First-principles data

GaAl$_2$As$_3$(100) slab (space group Cmc2$_1$), d$_{slab}$ = 12.0 Å / GGA-PBEsol / E$_{vac}$ − E$_{CBM}$: 4.05 eV
ordered W$_{0.5}$Mo$_{0.5}$Ge, (11-20) thin film, around 10 angstroms thick, outermost germanium swapped out for arsenic / LDA / N(E) within ~0.2 eV of E$_F$: 0.692 states/eV per atom
MoNi$_2$(001) slab (space group Cmcm), d$_{slab}$ = 8.3 Å / MS1 / N(E) within ~0.2 eV of E$_F$: 0.859 states/eV per atom
MgLaAgIn (space group F-43m) / GGA-PBEsol / bulk modulus B$_0$: 60 GPa
Ba$_3$NbFe$_2$O$_9$ (space group P-3m1), neutral Ba-site vacancy (V$_{\mathrm{Ba}}$) (site 1 of 2), 30-atom supercell / LDA (remark: doubtful: the average over energy may be far from the value at the Fermi level itself, and can even change the other way) / N(E) within ~0.4 eV of E$_F$: 0.281 states/eV per atom / spin polarisation near the Fermi level: -11.63 %
ordered Hf$_{0.5}$Ti$_{0.5}$Se$_{1.25}$Te$_{0.75}$ (space group Pm), two-dimensional structure, 3L / r2SCAN+D3(BJ) / cleavage energy E$_{cl}$: 0.37 J m-2
TaNb$_6$MoC$_4$ (space group P3m1), neutral N in an interstitial position (N$_{\mathrm{i}}$), 48-atom supercell / r2SCAN+SOC / N(E) within ~0.4 eV of E$_F$: 0.363 states/eV per atom
Zr2Ni2In (space group Cmmm), (100) surface, 7.8 Å film / GGA-PBEsol / N(E) within ~0.2 eV of E$_F$: 0.952 states/eV per atom
TiSnS$_4$ (space group P3m1), neutral Sn-site vacancy (V$_{\mathrm{Sn}}$) (site 2 of 2), 36-atom supercell / Hartree-Fock (remark: doubtful: the moment doesn't fit the electron count, so bands are partly filled on this k-mesh) / calculated largest E$_g$ near the Fermi energy: 0.978 eV / calculated energy gap between occupied and unoccupied states: 0.000 eV
WPt$_3$ (space group Pmmn) / MS-B86bl / N(E) within ~0.2 eV of E$_F$: 0.606 states/eV per atom
RbCuCl$_3$(100) slab (space group I4/mmm), d$_{slab}$ = 13.6 Å / r²SCAN / E$_{vac}$ − E$_{CBM}$: 6.21 eV
ZnAl2Te4 (space group I-4), Pb substituting for Al (site 2 of 2), 1 in 10 / r²SCAN / substitution energy: 1.52 eV
Sc$_2$IrO$_6$(001) slab (space group P4$_2$/mnm), d$_{slab}$ = 4.7 Å / HSEsol+SOC / N(E) within ~0.2 eV of E$_F$: 0.247 states/eV per atom
ZrSnS3Se (space group Pmn21), sheet, 1 layer / PET-OMat-S+D3(BJ) (machine-learned potential) / formation energy from the elements: -0.90 eV/atom
YZn$_2$Ge$_2$(110) slab (space group Cmcm), d$_{slab}$ = 7.8 Å / HSE06 / calculated E$_g$: 0.00 eV
Ti2MoAu (space group Fm-3m), (110) surface, 11.1 Å film / HISS / N(E) within ~0.2 eV of E$_F$: 0.521 states/eV per atom